First-principles data

ZrNiSi (P6̄2m, No. 189), on the lattice of ZrRuSi
functional: HISS+SOC
calculated VBM–CBM gap: 0.0 eV

Rb2O8IBr (I-4m2), at 10 GPa
functional: PET-OMAD-S (machine-learned potential)
average volume per atom: 15 Å³/atom

Cr7Te8 (C2/m)
functional: r²SCAN
calculated VBM–CBM gap: 0.0 eV

HfSnSe₄ (P3̄m1, No. 164), -1% biaxial strain in the (0001) plane
functional: r2SCAN+rVV10
strain energy: 2.387 meV per atom
mean in-plane stress (negative in compression): -1.494 GPa

Rh₃CuAl₂ (P3m1, No. 156)
functional: HSE
ΔH_f: -0.5 eV atom⁻¹

YAgSSe (P21), at 2 GPa
functional: GGA-PBEsol
average volume per atom: 22 Å³/atom

TiTaRh₅Pt (Pmm2, No. 25)
functional: GGA-PBEsol
density of states N(E) averaged over approximately E_F ± 0.2 eV: 0.548 states/eV per atom
modulus of rigidity (Hill average): 161.0 GPa
Young's modulus (Voigt–Reuss–Hill average): 405.0 GPa
Poisson's ratio (Hill): 0.258
longitudinal sound speed in the polycrystalline material: 5.982 km/s
isotropic aggregate V_S: 3.417 km/s

CsYCdCl₆ (P312, No. 149)
functional: r²SCAN
electron effective mass: 0.82 m_e

CrPt₅ (Pm, No. 6), +2.4% uniaxial strain along [010], other dimensions held
functional: HSE03
calculated VBM–CBM gap: 0.0 eV

Ti₄CrN₄ (I4/m, No. 87), +3.6% biaxial strain in the (001) plane
functional: HSE
calculated VBM–CBM gap: 0.0 eV

Sc₆CuTeSe (P6̄2m, No. 189)
functional: PET-OMat-S (machine-learned potential)
isotropic aggregate V_S: 2.799 km/s
elastic Debye temperature θ_D: 336.3 K

Nb₂ZnAl₃ (R3̄m, No. 166)
functional: GGA-PBEsol
c33: 321.1 GPa
c44: 111.6 GPa
Poisson's ratio (Hill): 0.206
longitudinal sound speed in the polycrystalline material: 7.062 km/s
isotropic aggregate V_S: 4.297 km/s
elastic Debye temperature θ_D: 570.3 K

SnMo3Se3Te5 (P3m1)
functional: DFT-LDA
calculated VBM–CBM gap: 0.0 eV

La5CoSn (P4/mmm), -3.6% biaxial strain in the (001) plane
functional: DFT-LDA
average volume per atom: 26 Å³/atom

monoclinic AgCNS, -1% biaxial strain in the (100) plane
functional: r²SCAN
harmonic average of the effective mass of holes over crystal directions: 1.268 m_e
strain energy: 0.260 meV per atom
mean in-plane stress (negative in compression): -0.168 GPa

VZrPtS₆ (P3m1, No. 156)
functional: r2SCAN+D3(BJ)
total magnetic moment per atom: 0.1 μB per atom

BaMnS2O8 (R-3)
functional: M06-SX
calculated VBM–CBM gap: 7.0 eV

Hf₄NbS₈Te₂ (P3m1, No. 156)
functional: rVV10
average volume per atom: 24 Å³/atom

Ca₂FeMoO₆ (Fm3̄m, No. 225)
functional: r²SCAN
ΔH_f: -2.5 eV atom⁻¹

Hf3Ta2CrN6 (P3m1)
functional: MACE-MPA-0 (machine-learned potential)
incompressibility: 289 GPa

CuWS₄ (P2/c, No. 13), at 4 GPa
functional: r²SCAN
average volume per atom: 17 Å³/atom

FeB2 (R-3m)
functional: rMS-RPBEl
density of states N(E) averaged over approximately E_F ± 0.2 eV: 0.573 states/eV per atom

MgHgSi₂As₄ (C2, No. 5)
functional: GGA-PBEsol
a-axis lattice constant: 8.333 angstrom
lattice parameter b: 10.87 angstrom
c: 5.893 angstrom
crystal density: 5.107 g/cm³
average nearest-neighbor distance ⟨d_NN⟩: 2.430 angstrom

C18H12ClN3O3 (P-1), at 8 GPa
functional: GW (G0W0 from r2SCAN)
calculated E_g (direct): 3.494 eV